Simulation summary

- a single Ir adatom on bare RuAl(110): r2SCAN+rVV10 (remark: this method missed its lab check on metal adatoms; the program warned about an electronic state; the slab's magnetism may be an artefact) adsorption energy from the free atom (negative if bound) -6.061 eV